Simulation summary

With r²SCAN, we obtain for the (010) surface of In2GaAl2As5 (Imm2) (4.1 Å film) a surface formation energy of 0.57 J/m^2.

With vdW-DF2, we obtain for the (001) facet of Pd₈Ir (I4/mmm) (3.9 Å film) an electron work function of 5.51 eV.

With HSE06+D3(BJ), we obtain for phosphorus on the selenium site (P_{Se}) (site 1 of 2) in Pd₃Se₄ (R-3m) (1 in 16) a D(E) averaged from about 0.4 eV below to about 0.4 eV above E_F of 0.313 states/eV per atom.

Calculations on Co2Pd3Ni2 (R3m) with EAM (force field) (remark: without LO-TO splitting) yield an ω_max(Γ) of 289 cm^-1.

Calculations on ordered LaPdSi₁.₅Ge₀.₅ (Amm2) with SCAN+rVV10 (remark: doubtful: it includes the strain energy of another functional's geometry) yield a mixing energy relative to LaPdGe₂ and LaPdSi₂ in the Cmcm structure of -10.60 meV/atom.

Calculations on the (100) facet of AgNa₂PO₄ (I-42m) (9.6 Å film) with HSE06 yield an ionization potential (IP) of 5.75 eV.

Calculations on ScAg3Zn2 (P63/mmc) with HSE06 yield a calculated bandgap energy of 0.00 eV.

With optB88-vdW, we obtain for a neutral Ge vacancy in ZrTiGe2Te2 (P4mm) (24-atom cell, from the pure elements) (remark: doubtful: it includes the strain energy of another functional's geometry) a formation energy of 1.21 eV.

Calculations on a neutral native copper interstitial (Cuᵢ) in Al₇Cu₂Y₂La (C2/m) (36-atom cell, from the pure elements) with PET-OMat-S (machine-learned potential) yield a formation energy of 2.22 eV.

Calculations on NbScB₃ (Cmcm) with PBEsol yield a lowest Γ-point phonon frequency excluding acoustic modes (imaginary reported as negative) of 164.2 cm^-1.

Calculations on Zn₂Si₃₃C₃₅ (R3) (far pair) with PET-OMat-S (machine-learned potential) yield a pair association energy (negative favors association) of 0.126 eV.

Calculations on O substituting for N (site 1 of 3) in VW5N6 (P-6m2) (1 in 24) with r²SCAN yield a lattice parameter along the a axis of 2.836 Å, a c of 17.23 Å, a ⟨d⟩ from the doped site to its 6 NNs of 2.315 Å and a relative change in volume per atom of 0.747 %.

Calculations on Ta2TiW3Mo10 (Pmmm) with r²SCAN yield an average distance between Ti and its 8 nearest neighbours of 2.732 Å.

With optB88-vdW, we obtain for Sc₆S₅ (C2/m) a D(E) averaged from about 0.4 eV below to about 0.4 eV above E_F of 0.533 states/eV per atom.

With PBEsol, we obtain for a (110) film of Pb3SnSe4 (about 12 Å thick ({100} on the underlying cubic axes)) a calculated E_g (direct) of 0.662 eV.

Calculations on Pd₂Ir₃CoY₈ (Pm) with r²SCAN yield a theoretical density of 8.204 g/cm³, a mean NN distance of 2.916 Å, a lattice parameter along the a axis of 8.340 Å, a b of 4.814 Å, a c of 8.341 Å and an interaxial angle β in the conventional cell of 109.5 °.

With LDA, we obtain for the neutral nitrogen vacancy (V_{N}) (next to 3 Ge and 1 Si) in HfGe₃Si₂N₈ (R3m) (28-atom cell, from the pure elements) (remark: doubtful: it includes the strain energy of another functional's geometry) a formation energy of 4.31 eV.

Calculations on CoLaSrH₆ (F-43m) with rev-vdW-DF2 yield a D(E) averaged from about 0.4 eV below to about 0.4 eV above E_F of 0.329 states/eV per atom and a spin polarization near E_F of 12.93 %.

Calculations on the (101) surface of Mg2Y3Sc (P4/mmm) (3.5 Å film) with r²SCAN yield a calculated bandgap energy of 0.00 eV.

With PBEsol, we obtain for gallium on the silicon site (Ga_{Si}) in barium thiosilicate (P2₁/m) (1 in 4) (remark: doubtful) a substitutional energy of 1.67 eV.

Calculations on Sb₅Se₈ (F-43m) with HSE06 yield a D(E) averaged from about 0.4 eV below to about 0.4 eV above E_F of 0.192 states/eV per atom.

Calculations on the (100) surface of Ag7In3 (C2/m) (14.6 Å film) with WC (remark: doubtful) yield a D(E) averaged from about 0.2 eV below to about 0.2 eV above E_F of 0.353 states/eV per atom.

With HISS, we obtain for the (11-20) surface of Pt2NiSi4 (R-3m) (7.5 Å film) an electron work function of 5.08 eV.

Calculations on the (010) surface of SrAuBiSe3 (P21/m) (12.2 Å film) with HISS (remark: doubtful: it includes the strain energy of another functional's geometry) yield a surface formation energy of 0.18 J/m^2.

With HSE06, we obtain for the (100) facet of K₃F₂Br (Immm) (6.4 Å film) a surface formation energy of 0.29 J/m^2.

With rev-vdW-DF2, we obtain for the (110) facet of Pd₂Pt₃ (I4/mmm) (3.9 Å film) (remark: doubtful: it includes the strain energy of another functional's geometry) a surface formation energy of 2.14 J/m^2.

With r2SCAN+rVV10, we obtain for Ni₄ZrHf₂As₄ (I-42m) a cell volume per atom of 17.1 Å^3/atom.

With PBEsol, we obtain for SnIn₂Pd₅CuSb (Pm) a heat of formation of -0.37 eV atom⁻¹.

Calculations on carbon on the nitrogen site (C_{N}) (site 2 of 4) in V₂Nb₄TaN₇ (P-6m2) (3.57% C) with r²SCAN (remark: doubtful: the moment doesn't fit the electron count, so bands are partly filled on this k-mesh) yield a total spin magnetic moment of the cell of 0.523 μB and a maximum local spin moment of 0.025 μB.

Calculations on a neutral H interstitial in Ga2AlN3 (P-4m2) (48-atom cell, from the pure elements) with LDA (remark: doubtful: it includes the strain energy of another functional's geometry) yield a formation energy of 2.73 eV.

With SevenNet-l3i5+D3(BJ) (machine-learned potential), we obtain for the (100) facet of TaAsO₅ (P4/n) (10.0 Å film) a surface formation energy of 1.32 J/m^2.

With HISS, we obtain for ordered Hg₀.₂₅Zn₀.₇₅S₀.₂₅Te₀.₇₅ (Amm2) a calculated E_g (direct) of 1.290 eV.